Calculations on a neutral Se-on-Mo antisite (site 3 of 4) in a sheet of TiMo4S8Se2 (30-atom cell, from the pure elements) with r2SCAN+SOC (remark: doubtful: it includes the strain energy of another functional's geometry) yield a formation energy of 6.2 eV.
Calculations on a neutral Y monovacancy (V_Y) in CuIr4P3Y2 (#115) (40-site supercell, all Δμ = 0 relative to the elemental phases) with PBEsol yield a formation energy of 4.4 eV.
With r²SCAN, we obtain for neutral S on the Ti site (S_Ti) in a sheet of S3Ti (Ti-rich environment, 32 atoms per supercell) a formation energy of 8.6 eV.
With SCAN, we obtain for a neutral Cs monovacancy (V_Cs) (6-fold site) in CoCs3H6 (#225) (30-site supercell, all Δμ = 0 relative to the elemental phases) (remark: doubtful: it includes the strain energy of another functional's geometry) a formation energy of 1.6 eV.
With PBEsol, we obtain for a neutral Te monovacancy (V_Te) in Hg4SSeTe2 (#121) (32-site supercell, all Δμ = 0 relative to the elemental phases) a formation energy of 2.3 eV.
Calculations on a neutral Rh monovacancy (V_Rh) in CRhTi2 (#166) (28-site supercell, all Δμ = 0 relative to the elemental phases) with PBEsol yield a formation energy of 2.5 eV.
With PBEsol, we obtain for a neutral H interstitial in Pb8S5Se3 (P-1) (32-atom cell, from the pure elements) (remark: doubtful) a formation energy of 0.9 eV.
Calculations on a neutral Li-on-Sc antisite in LiScNiSi (F-43m) (32-atom cell, from the pure elements) with LDA (remark: doubtful: it includes the strain energy of another functional's geometry) yield a formation energy of 1.7 eV.
With HSE06, we obtain for a neutral Al vacancy (9-fold site) in FeAl3Si2 (I4cm) (24-atom cell, from the pure elements) (remark: doubtful: it includes the strain energy of another functional's geometry) a formation energy of 1.3 eV.
Calculations on a neutral O vacancy (site 1 of 2) in Mo2VO6 (P42/mnm) (36-atom cell, from the pure elements) with LDA (remark: doubtful: it includes the strain energy of another functional's geometry) yield a formation energy of 6.2 eV.
With HSE06, we obtain for a neutral W monovacancy (V_W) in ordered W0.125Mo0.875 (#123) (W-rich environment, 32 atoms per supercell) (remark: doubtful: it includes the strain energy of another functional's geometry) a formation energy of 3.9 eV.
Calculations on a neutral Ba monovacancy (V_Ba) (next to 6 Au, 1 Ba and 6 Ge) in Au5Ba4Ge3 (#8) (36-site supercell, all Δμ = 0 relative to the elemental phases) with r2SCAN+rVV10+SOC (remark: doubtful: it includes the strain energy of another functional's geometry) yield a formation energy of 3.5 eV.